{"formula": "Cu₂WS₂Se₂", "sg": "No. 3", "case": "+3% uniaxial strain along [010]", "xc": "rev-vdW-DF2", "remark": "doubtful", "mean ε_trans [%]": -0.443}